Simulation summary

α-Ga2O3 [R-3c], +0.75% uniaxial strain along [1-100] | DFT-PBEsol | mean transverse strain -0.237 %
Ga$_{6}$AlSb$_{7}$ [R3m, no. 160], +0.8% uniaxial deformation along [0001] | DFT-PBE | mean transverse strain -0.145 %
Al$_{7}$PAs$_{6}$ [R3m, no. 160], -1.2% uniaxial deformation along [0001] | DFT-PBE | mean transverse strain 0.246 %
K$_{3}$Re$_{2}$OBr$_{10}$ [I4/mmm, no. 139], -2% uniaxial deformation along [001] | DFT-PBEsol | mean transverse strain 0.878 %
Ta$_{2}$Nb$_{2}$VMoN$_{6}$ [P$\bar{6}$, no. 174], +1% uniaxial deformation along [0001] | DFT-r2SCAN | mean transverse strain -0.206 %
ordered Ta$_{0.25}$Nb$_{0.75}$N [P$\bar{6}$m2, no. 187], +0.75% uniaxial deformation along [0001] | DFT-PBEsol | mean transverse strain -0.134 %
In$_{3}$GaTeSe$_{3}$ [P3m1, no. 156], +1% uniaxial deformation along [11$\bar{2}$0] | PBE+D3(BJ) | mean transverse strain -0.282 %
Ga4N2PAs [P3m1], +0.75% uniaxial strain along [0001] | DFT-PBE | mean transverse strain -0.175 %
VNbCB [R3m], +2% uniaxial strain along [0001] | DFT-PBE | mean transverse strain -0.530 %
ordered Hf$_{0.75}$Ti$_{0.25}$O$_{2}$ [I$\bar{4}$2m, no. 121], +2.4% uniaxial deformation along [110] | DFT-r2SCAN | mean transverse strain -1.156 %
potassium platinum nickel hydride (K4PtNiH4) [P4/mmm], -2% uniaxial strain parallel to [110] | DFT-PBEsol | mean transverse strain 0.339 %
WMoSeSTe2 [P3m1], -1.6% uniaxial strain along [11-20] | rev-vdW-DF2 | mean transverse strain 0.290 %
Co$_{3}$Ge$_{2}$S$_{2}$ [R$\bar{3}$m, no. 166], +2.4% uniaxial deformation along [0001] | DFT-PBEsol | mean transverse strain -0.655 %
In5Ga3Se6S2 [P3m1], +0.8% uniaxial strain along [0001] | PBE+D3(BJ) | mean transverse strain -0.090 %
3R-WS2 [R3m], +0.8% uniaxial strain along [11-20] | PBE+D3(BJ) | mean transverse strain -0.166 %
CsCeO$_{2}$ [P4/mmm, no. 123], +1% uniaxial deformation along [001] | DFT (LDA) | mean transverse strain -0.098 %
NbMoN$_{2}$ [P$\bar{3}$m1, no. 164], -3% uniaxial deformation along [0001] | DFT-PBEsol | mean transverse strain 0.813 %
SnMoS$_{4}$ [P$\bar{6}$m2, no. 187], +1.5% uniaxial deformation along [0001] | PBE+D3(BJ) | mean transverse strain -0.050 %
HfTaNb$_{2}$C$_{4}$ [P$\bar{6}$m2, no. 187], -2.25% uniaxial deformation along [0001] | DFT-PBE | mean transverse strain 0.427 %
Nd$_{2}$CuO$_{4}$ [I4/mmm, no. 139], +1.5% uniaxial deformation along [001] | DFT (LDA) | mean transverse strain -0.234 %
MgZnO2 [P3m1], +2% uniaxial strain along [0001] | DFT-PBEsol | mean transverse strain -0.647 %
Sb4TeSe [P-3m1], +1.5% uniaxial strain along [0001] | DFT-PBEsol | mean transverse strain -0.488 %
WZ InP, -1% uniaxial deformation along [0001] | DFT-r2SCAN | mean transverse strain 0.223 %
β-quartz SiO$_{2}$, +1.5% uniaxial deformation along [1$\bar{1}$00] | DFT-PBEsol | mean transverse strain -0.493 %
Ga8TeSe7 [P3m1], +0.5% uniaxial strain along [11-20] | PBE+D3(BJ) | mean transverse strain -0.118 %
Bi$_{3}$Sb$_{2}$Te$_{5}$ [R$\bar{3}$m, no. 166], -1% uniaxial deformation along [0001] | DFT-PBEsol | mean transverse strain 0.281 %
rhombohedral AgBiSe$_{2}$ [R$\bar{3}$m, no. 166], -1.5% uniaxial deformation along [0001] | DFT-PBE | mean transverse strain 0.493 %
Ge$_{2}$SbScTe$_{5}$ [P3m1, no. 156], +1% uniaxial deformation along [1$\bar{1}$00] | rev-vdW-DF2 | mean transverse strain -0.277 %
TiCoSi [P-62m], +0.75% uniaxial strain along [0001] | DFT-PBEsol | mean transverse strain -0.240 %
Ti$_{3}$Co$_{3}$GeSi$_{2}$ [P$\bar{6}$, no. 174], +2.4% uniaxial deformation along [1$\bar{1}$00] | DFT (LDA) | mean transverse strain -0.710 %
Mo2SeTe3 [P3m1], +1% uniaxial strain along [11-20] | PBE+D3(BJ) | mean transverse strain -0.190 %
wurtzite SiGe [P63mc], -3% uniaxial strain along [11-20] | DFT-PBE | mean transverse strain 0.507 %